Computed values

With HSE06 (partly with r2SCAN force constants) + T-matrix and Boltzmann transport, we obtain for substitutional Y on the Ge site in argutite (GeO2) (-1 charge state, excluding phonon scattering by free carriers, isotropic average) (remark: the same calculation in r2SCAN missed its lab check on dopants that give free carriers; the defect's scattering is probably a little low) a lattice thermal conductivity κL (300 K, 1e17 defects/cm³) of 52.4 W/m-K, a phonon thermal conductivity at 300 K and a defect density of 1 × 10¹⁸ cm⁻³ of 52.1 W/m-K, a κL at 300 K with 1 × 10¹⁹ defects/cm³ of 49.9 W/m-K, a lattice thermal conductivity (LTC) with 1 × 10^20 defects/cm^3 at T = 300 K of 39.2 W/m-K and a κL at 300 K with 1 × 10²¹ defects/cm³ of 18.9 W/m-K.
Calculations on the oxygen–barium neutral-atom pair in isolation (lowest-energy state found, with respect to the isolated atoms) with scalar-relativistic Hartree-Fock (remark: not checked against measurements) yield a V(r = 1.1 Å) of 40.85 eV, a V(r = 1.2 Å) of 22.93 eV, a V(r = 1.3 Å) of 12.26 eV, a V(r = 1.4 Å) of 5.919 eV, a V(r = 1.5 Å) of 2.167 eV and a V(r = 1.6 Å) of -0.034 eV.
Calculations on the H2S adsorption complex on clean Ni(111) (undissociated, 1.20 molecules/nm²) with r2SCAN+rVV10 (remark: this method missed its lab check; at best metastable, as a reacted form is lower in r2SCAN+rVV10) yield an adsorption energy (negative if bound) of -0.89 eV.
With rev-vdW-DF2, we obtain for TaH3(cyclo[CCHCHCHCH])Cp adsorbed on Si-terminated TaSi2(10-12) a minimum adsorbate–surface Ta–Si distance of 2.70 Å, a shortest bond from adsorbate Ta to surface Ta of 3.27 Å, a minimum adsorbate–surface C–Si distance of 1.86 Å, a minimum adsorbate–surface C–Ta distance of 2.51 Å, a minimum adsorbate–surface H–Si distance of 1.69 Å and a minimum adsorbate–surface H–Ta distance of 1.89 Å.